{"formula": "TiCuAl", "sg": "Amm2", "case": "(100) surface", "xc": "r2SCAN meta-GGA", "surface energy [J/m2]": 1.81}
{"formula": "tetragonal Ca2Cs3Br7(001)", "sg": "I4/mmm", "xc": "r2SCAN meta-GGA", "surface energy [J/m2]": 0.09}